Computed values

[HSE06 hybrid DFT] GaAl7N8 (Cm), B on Al's site, an ordered alloy, on the 4b site with 4 N neighbours at a mean 1.89 Å: 0–0 transition energy for electron capture starting from charge state +1 = 4.72 eV, lattice relaxation energy for electron capture by the +1 charge state = 1.37 eV, mean phonon energy of the q → q − 1 electron-capture transition with q = +1 = 60 meV, lower bound to the Huang-Rhys S factor for electron capture at a centre in charge state +1 = 23.0, classical electron capture barrier for charge state +1 = 2.05 eV, emission peak energy for radiative electron capture in charge state +1 = 3.35 eV
[r²SCAN with HSE06 band edges] Al7InN8 (Cm), Ce on the Al site, atomically ordered alloy, substitution at the 2a Wyckoff site, 4 neighbouring N atoms, average site–N distance 1.91 Å (remark: not checked against measurements): zero-phonon line (ZPL) for hole capture at q = 0 = 2.60 eV, reorganisation energy λ for hole capture by a centre of charge 0 = 0.61 eV, average vibrational quantum for hole capture by a center of charge 0 = 78 meV, lower bound on the HR factor for hole capture at charge 0 = 7.8, classical activation barrier to radiationless hole capture at a centre of charge 0 = 1.64 eV, PL FWHM (300 K, hole capture, initial charge 0) = 0.54 eV
[r²SCAN with HSE06 band edges] AlInP2 (P-4m2), Re on the In site: 0–0 transition energy for electron capture starting from charge state +1 = 1.43 eV, lattice relaxation energy for electron capture by the +1 charge state = 0.13 eV, photoluminescence linewidth at 300 K for recombination of a conduction-band electron with the defect in charge state +1 = 0.19 eV
[r²SCAN with HSE06 band edges] Zn4SeS3 (P-43m), Cr on the Zn site, alloy with an ordered atomic arrangement (remark: this method missed its lab check on levels): 0–0 transition energy for electron capture starting from charge state +1 = 1.99 eV, lattice relaxation energy for electron capture by the +1 charge state = 0.34 eV, mean phonon energy of the q → q − 1 electron-capture transition with q = +1 = 34 meV, lower bound to the Huang-Rhys S factor for electron capture at a centre in charge state +1 = 9.8, classical electron capture barrier for charge state +1 = 2.03 eV, photoluminescence linewidth at 300 K for recombination of a conduction-band electron with the defect in charge state +1 = 0.33 eV
[HSE06 hybrid DFT] zinc-blende aluminium phosphide (F-43m), Pt on the Al site: zero-phonon line (ZPL) for hole capture at q = -1 = 1.20 eV, reorganisation energy λ for hole capture by a centre of charge -1 = 0.20 eV, average vibrational quantum for hole capture by a center of charge -1 = 44 meV, lower bound on the HR factor for hole capture at charge -1 = 4.6, classical activation barrier to radiationless hole capture at a centre of charge -1 = 1.23 eV, peak photon energy emitted if hole capture by the -1 charge state is radiative = 1.00 eV
[HSE06 hybrid DFT] Dy2O3 (Ia-3), Co on Dy's site, on the 8a site with 6 O neighbours at a mean 2.28 Å (remark: this method missed its lab check on levels): 0–0 transition energy for electron capture starting from charge state 0 = 3.29 eV, lattice relaxation energy for electron capture by the 0 charge state = 1.17 eV, mean phonon energy of the q → q − 1 electron-capture transition with q = 0 = 62 meV, lower bound to the Huang-Rhys S factor for electron capture at a centre in charge state 0 = 18.9, classical electron capture barrier for charge state 0 = 0.96 eV, emission peak energy for radiative electron capture in charge state 0 = 2.12 eV
[r²SCAN+rVV10 with HSE06 band edges] ZnMgSe2 (P-4m2), Pt on the Mg site, alloy with an ordered atomic arrangement: zero-phonon line (ZPL) for hole capture at q = -1 = 1.91 eV, reorganisation energy λ for hole capture by a centre of charge -1 = 0.73 eV, average vibrational quantum for hole capture by a center of charge -1 = 15 meV, lower bound on the HR factor for hole capture at charge -1 = 47.7, classical activation barrier to radiationless hole capture at a centre of charge -1 = 0.47 eV, PL FWHM (300 K, hole capture, initial charge -1) = 0.46 eV
[r²SCAN with HSE06 band edges] ferroelectric LN (R3c), Br on the O site (remark: this method missed its lab check on levels): 0–0 transition energy for electron capture starting from charge state +2 = 3.83 eV, lattice relaxation energy for electron capture by the +2 charge state = 1.20 eV, mean phonon energy of the q → q − 1 electron-capture transition with q = +2 = 54 meV, lower bound to the Huang-Rhys S factor for electron capture at a centre in charge state +2 = 22.1, classical electron capture barrier for charge state +2 = 1.45 eV, photoluminescence linewidth at 300 K for recombination of a conduction-band electron with the defect in charge state +2 = 0.68 eV
[DD-RSH-CAM] wurtzite AlN (P63mc), B on Al's site: 0–0 transition energy for electron capture starting from charge state +1 = 5.03 eV, lattice relaxation energy for electron capture by the +1 charge state = 1.42 eV, mean phonon energy of the q → q − 1 electron-capture transition with q = +1 = 62 meV, lower bound to the Huang-Rhys S factor for electron capture at a centre in charge state +1 = 22.8, classical electron capture barrier for charge state +1 = 2.29 eV, emission peak energy for radiative electron capture in charge state +1 = 3.61 eV
[HSE06 hybrid DFT] InAl3P4 (P-43m), Ge on In's site, an ordered alloy (remark: this method missed its lab check on levels): zero-phonon line (ZPL) for hole capture at q = 0 = 2.15 eV, reorganisation energy λ for hole capture by a centre of charge 0 = 0.22 eV, average vibrational quantum for hole capture by a center of charge 0 = 43 meV, lower bound on the HR factor for hole capture at charge 0 = 5.1, classical activation barrier to radiationless hole capture at a centre of charge 0 = 4.24 eV, peak photon energy emitted if hole capture by the 0 charge state is radiative = 1.93 eV
[DD-RSH-CAM] Al7BN8 (Cm), Ca on the B site, alloy with an ordered atomic arrangement (remark: this method missed its lab check on levels): 0–0 transition energy for electron capture starting from charge state 0 = 4.78 eV, lattice relaxation energy for electron capture by the 0 charge state = 0.86 eV, mean phonon energy of the q → q − 1 electron-capture transition with q = 0 = 81 meV, lower bound to the Huang-Rhys S factor for electron capture at a centre in charge state 0 = 10.6, classical electron capture barrier for charge state 0 = 4.45 eV, emission peak energy for radiative electron capture in charge state 0 = 3.92 eV
[r²SCAN+rVV10 with HSE06 band edges] 2H-molybdenum ditelluride (P63/mmc), Na on the Mo site: zero-phonon line (ZPL) for hole capture at q = -2 = 0.71 eV, reorganisation energy λ for hole capture by a centre of charge -2 = 0.05 eV, PL FWHM (300 K, hole capture, initial charge -2) = 0.12 eV
[DD-RSH-CAM] zircon (ZrSiO4), Cr on the Zr site (remark: a charge may not be stable; this method missed its lab check on levels): zero-phonon line (ZPL) for hole capture at q = -2 = 5.07 eV, reorganisation energy λ for hole capture by a centre of charge -2 = 1.55 eV, average vibrational quantum for hole capture by a center of charge -2 = 63 meV, lower bound on the HR factor for hole capture at charge -2 = 24.7, classical activation barrier to radiationless hole capture at a centre of charge -2 = 2.01 eV, peak photon energy emitted if hole capture by the -2 charge state is radiative = 3.53 eV
[r²SCAN with HSE06 band edges + a polaron self-interaction correction] YAG (yttrium aluminum garnet), K on the Al site, site 16a, first coordination shell 6 × O, average site–O distance 1.92 Å (remark: a lower state may be missing): 0–0 transition energy for electron capture starting from charge state -1 = 4.07 eV, lattice relaxation energy for electron capture by the -1 charge state = 1.43 eV, mean phonon energy of the q → q − 1 electron-capture transition with q = -1 = 67 meV, lower bound to the Huang-Rhys S factor for electron capture at a centre in charge state -1 = 21.4, classical electron capture barrier for charge state -1 = 1.23 eV, photoluminescence linewidth at 300 K for recombination of a conduction-band electron with the defect in charge state -1 = 0.78 eV
[DD-RSH-CAM] trigonal yttrium oxyfluoride, Au on the Y site: zero-phonon line (ZPL) for hole capture at q = -2 = 4.32 eV, reorganisation energy λ for hole capture by a centre of charge -2 = 1.64 eV, average vibrational quantum for hole capture by a center of charge -2 = 42 meV, lower bound on the HR factor for hole capture at charge -2 = 39.1, classical activation barrier to radiationless hole capture at a centre of charge -2 = 1.10 eV, peak photon energy emitted if hole capture by the -2 charge state is radiative = 2.68 eV
[HSE06 hybrid DFT] AlGa3P4 (P-43m), Cu on the Al site, alloy with an ordered atomic arrangement (remark: this method missed its lab check on levels): 0–0 transition energy for electron capture starting from charge state -1 = 1.28 eV, lattice relaxation energy for electron capture by the -1 charge state = 0.19 eV, mean phonon energy of the q → q − 1 electron-capture transition with q = -1 = 29 meV, lower bound to the Huang-Rhys S factor for electron capture at a centre in charge state -1 = 6.5, classical electron capture barrier for charge state -1 = 1.53 eV, emission peak energy for radiative electron capture in charge state -1 = 1.08 eV
[DD-RSH-CAM] orthorhombic germanium monoselenide, Cd on the Ge site (remark: a charge may not be stable): zero-phonon line (ZPL) for hole capture at q = -1 = 1.14 eV
[DD-RSH-CAM] Ga7AlAs8 (F-43m), Ti on Al's site, an ordered alloy (remark: this method missed its lab check on levels): zero-phonon line (ZPL) for hole capture at q = -1 = 1.23 eV, reorganisation energy λ for hole capture by a centre of charge -1 = 0.10 eV, peak photon energy emitted if hole capture by the -1 charge state is radiative = 1.12 eV, PL FWHM (300 K, hole capture, initial charge -1) = 0.17 eV
[DD-RSH-CAM] InAl3As4 (P-43m), Ge on As's site, an ordered alloy (remark: this method missed its lab check on levels): 0–0 transition energy for electron capture starting from charge state 0 = 1.74 eV, lattice relaxation energy for electron capture by the 0 charge state = 0.28 eV, mean phonon energy of the q → q − 1 electron-capture transition with q = 0 = 28 meV, lower bound to the Huang-Rhys S factor for electron capture at a centre in charge state 0 = 10.2, classical electron capture barrier for charge state 0 = 1.86 eV, emission peak energy for radiative electron capture in charge state 0 = 1.46 eV
[r²SCAN with HSE06 band edges] α-tellurium dioxide (P41212), Au on the Te site: zero-phonon line (ZPL) for hole capture at q = -2 = 2.31 eV, reorganisation energy λ for hole capture by a centre of charge -2 = 0.78 eV, average vibrational quantum for hole capture by a center of charge -2 = 50 meV, lower bound on the HR factor for hole capture at charge -2 = 15.8, classical activation barrier to radiationless hole capture at a centre of charge -2 = 0.74 eV, PL FWHM (300 K, hole capture, initial charge -2) = 0.54 eV
[DD-RSH-CAM] tetragonal germania, Pd on the Ge site: zero-phonon line (ZPL) for hole capture at q = -1 = 3.49 eV, reorganisation energy λ for hole capture by a centre of charge -1 = 1.12 eV, average vibrational quantum for hole capture by a center of charge -1 = 85 meV, lower bound on the HR factor for hole capture at charge -1 = 13.2, classical activation barrier to radiationless hole capture at a centre of charge -1 = 1.25 eV, peak photon energy emitted if hole capture by the -1 charge state is radiative = 2.37 eV
[DD-RSH-CAM] GaAl3P4 (P-43m), B on P's site, an ordered alloy: 0–0 transition energy for electron capture starting from charge state -1 = 1.16 eV, lattice relaxation energy for electron capture by the -1 charge state = 0.36 eV, mean phonon energy of the q → q − 1 electron-capture transition with q = -1 = 46 meV, lower bound to the Huang-Rhys S factor for electron capture at a centre in charge state -1 = 7.7, classical electron capture barrier for charge state -1 = 0.46 eV, emission peak energy for radiative electron capture in charge state -1 = 0.81 eV
[r²SCAN with HSE06 band edges] corundum-type gallium(III) oxide, Rh on the Ga site: 0–0 transition energy for electron capture starting from charge state +1 = 2.72 eV, lattice relaxation energy for electron capture by the +1 charge state = 0.73 eV, mean phonon energy of the q → q − 1 electron-capture transition with q = +1 = 72 meV, lower bound to the Huang-Rhys S factor for electron capture at a centre in charge state +1 = 10.2, classical electron capture barrier for charge state +1 = 1.35 eV, photoluminescence linewidth at 300 K for recombination of a conduction-band electron with the defect in charge state +1 = 0.57 eV
[HSE06 hybrid DFT] PZT 50/50 (R3m), Rh on the Ti site: 0–0 transition energy for electron capture starting from charge state 0 = 2.93 eV, lattice relaxation energy for electron capture by the 0 charge state = 0.75 eV, mean phonon energy of the q → q − 1 electron-capture transition with q = 0 = 77 meV, lower bound to the Huang-Rhys S factor for electron capture at a centre in charge state 0 = 9.7, classical electron capture barrier for charge state 0 = 1.60 eV, emission peak energy for radiative electron capture in charge state 0 = 2.19 eV
[DD-RSH-CAM] Zn7MgSe8 (F-43m), Sn on the Zn site, alloy with ordered site occupancy, 4b crystallographic site with 4 adjacent selenium atoms, 2.47 Å away on average: zero-phonon line (ZPL) for hole capture at q = +1 = 1.64 eV, reorganisation energy λ for hole capture by a centre of charge +1 = 0.53 eV, average vibrational quantum for hole capture by a center of charge +1 = 22 meV, lower bound on the HR factor for hole capture at charge +1 = 23.7, classical activation barrier to radiationless hole capture at a centre of charge +1 = 0.59 eV, peak photon energy emitted if hole capture by the +1 charge state is radiative = 1.11 eV
[DD-RSH-CAM] rhombohedral perovskite LAO, W interstitial (remark: a lower state may be missing; the guest may have taken a host atom's site; this method missed its lab check on levels): zero-phonon line (ZPL) for hole capture at q = +4 = 3.29 eV, reorganisation energy λ for hole capture by a centre of charge +4 = 1.12 eV, average vibrational quantum for hole capture by a center of charge +4 = 86 meV, lower bound on the HR factor for hole capture at charge +4 = 13.1, classical activation barrier to radiationless hole capture at a centre of charge +4 = 1.05 eV, peak photon energy emitted if hole capture by the +4 charge state is radiative = 2.17 eV
[HSE06 hybrid DFT] Mg3CdTe4 (P-43m), Cu on Cd's site, an ordered alloy (remark: this method missed its lab check on levels): 0–0 transition energy for electron capture starting from charge state 0 = 2.07 eV, lattice relaxation energy for electron capture by the 0 charge state = 0.25 eV, mean phonon energy of the q → q − 1 electron-capture transition with q = 0 = 25 meV, lower bound to the Huang-Rhys S factor for electron capture at a centre in charge state 0 = 9.9, classical electron capture barrier for charge state 0 = 3.30 eV, emission peak energy for radiative electron capture in charge state 0 = 1.82 eV
[HSE06 hybrid DFT] hafnium orthosilicate (I41/amd), vanadium on the Hf site (remark: this method missed its lab check on levels): 0–0 transition energy for electron capture starting from charge state 0 = 4.70 eV, lattice relaxation energy for electron capture by the 0 charge state = 1.34 eV, mean phonon energy of the q → q − 1 electron-capture transition with q = 0 = 71 meV, lower bound to the Huang-Rhys S factor for electron capture at a centre in charge state 0 = 18.8, classical electron capture barrier for charge state 0 = 2.11 eV, emission peak energy for radiative electron capture in charge state 0 = 3.36 eV
[r²SCAN+rVV10 with HSE06 band edges] 3R-molybdenum disulphide, Ca on the Mo site: zero-phonon line (ZPL) for hole capture at q = -2 = 0.73 eV, reorganisation energy λ for hole capture by a centre of charge -2 = 0.03 eV, PL FWHM (300 K, hole capture, initial charge -2) = 0.10 eV
[DD-RSH-CAM] α-aluminium fluoride (R-3c), Se on the F site (remark: this method missed its lab check on levels): zero-phonon line (ZPL) for hole capture at q = -1 = 10.06 eV, reorganisation energy λ for hole capture by a centre of charge -1 = 1.52 eV, average vibrational quantum for hole capture by a center of charge -1 = 71 meV, lower bound on the HR factor for hole capture at charge -1 = 21.5, classical activation barrier to radiationless hole capture at a centre of charge -1 = 11.98 eV, peak photon energy emitted if hole capture by the -1 charge state is radiative = 8.54 eV
[DD-RSH-CAM] Zn3MgSe4 (P-43m), Fe on the Zn site, alloy with an ordered atomic arrangement (remark: this method missed its lab check on levels): 0–0 transition energy for electron capture starting from charge state +1 = 2.62 eV, lattice relaxation energy for electron capture by the +1 charge state = 0.34 eV, mean phonon energy of the q → q − 1 electron-capture transition with q = +1 = 28 meV, lower bound to the Huang-Rhys S factor for electron capture at a centre in charge state +1 = 11.9, classical electron capture barrier for charge state +1 = 3.87 eV, emission peak energy for radiative electron capture in charge state +1 = 2.28 eV
[r²SCAN+rVV10 with HSE06 band edges] AlGaSb2 (P-4m2), Ru interstitial, alloy with an ordered atomic arrangement (remark: a lower state may be missing; a charge may not be stable): 0–0 transition energy for electron capture starting from charge state +1 = 0.87 eV, lattice relaxation energy for electron capture by the +1 charge state = 0.13 eV, mean phonon energy of the q → q − 1 electron-capture transition with q = +1 = 18 meV, lower bound to the Huang-Rhys S factor for electron capture at a centre in charge state +1 = 7.0, classical electron capture barrier for charge state +1 = 1.06 eV, photoluminescence linewidth at 300 K for recombination of a conduction-band electron with the defect in charge state +1 = 0.20 eV